PBEsol run on a single Cr adatom at a close-packed step of Pt(100) (remark: the same calculation in r2SCAN+rVV10 missed its lab check on barriers) finished: diffusion barrier for hopping along the lower step edge = 0.750 eV, step-descent barrier by hopping, from the upper step edge = 1.172 eV, energy barrier for an adatom at the upper step edge to descend by exchange with a step-edge atom = 0.524 eV